Calculations on TiTeHBr (R3m) with PBEsol+DMFT yield a calculated VBM–CBM gap of 0.93 eV.
With HISS, we obtain for GaRbH4 (F-43m) a calculated VBM–CBM gap of 6.38 eV.
Calculations on Bi2Au3Rb2Cs (R-3m) with HISS+SOC yield a calculated VBM–CBM gap of 1.37 eV.
Calculations on BaKSb (P6_3/mmc) with HSE06 yield a calculated VBM–CBM gap of 0.61 eV.
Calculations on Sr2PdPtH8 (C2/m) with DD-RSH-CAM yield a calculated VBM–CBM gap of 2.98 eV.
Calculations on IrNaS2 (P6_3/mmc) with HSE06 yield a calculated VBM–CBM gap of 1.99 eV.
Calculations on HgNaCsF6 (P312) with WC yield a calculated VBM–CBM gap of 0.00 eV.
Calculations on Zn2SiO4 (I-42m) (+1% uniaxial strain along [001]) with HSE06 yield a calculated VBM–CBM gap of 4.59 eV. In experiments on unstrained Zn2SiO4 (willemite, R-3), the band gap is 5.4 eV.
Calculations on Ruddlesden-Popper SnBa2O4 with PBEsol yield a calculated VBM–CBM gap of 2.79 eV.
Calculations on C4Te6 (P21/c) with evGW0@r²SCAN yield a calculated VBM–CBM gap of 1.14 eV.
With HSE06, we obtain for ordered Zr0.25Ti0.75C (Pm-3m) a calculated VBM–CBM gap of 0.00 eV.
Calculations on GaTa3 (Pmmn) with HSE06 yield a calculated VBM–CBM gap of 0.00 eV.
Calculations on Ti2Sn2PtS10 (P-3m1) with HSE06 yield a calculated VBM–CBM gap of 0.98 eV.
With HSE03+SOC, we obtain for Hf2CrIn (P4/mmm) (+1.6% uniaxial strain along [100]) a calculated VBM–CBM gap of 0.00 eV.
Calculations on TlY2CsSe4 (P-6m2) ([0001] axis strained uniaxially by +0.5%) with M06-SX yield a calculated VBM–CBM gap of 2.51 eV.
Calculations on Ba2NF (R-3m) (at a pressure of 6 GPa) with evGW0@r²SCAN yield a calculated VBM–CBM gap of 1.72 eV.